Calculated properties

| formula | space group | theory | density of states within about 0.4 eV of the Fermi level [states/eV per atom] |
|---|---|---|---|
| Hf2ZrCo4Si4 | Immm, #71 | hybrid DFT (HSE06) | 0.412 |
| Ta3WCo8 | P3m1, #156 | SG4 | 1.469 |
| Mo3B2 | P4/mbm, #127 | optB88-vdW | 0.529 |
| Pd2In | Pnma, #62 | r²SCAN+rVV10 | 0.390 |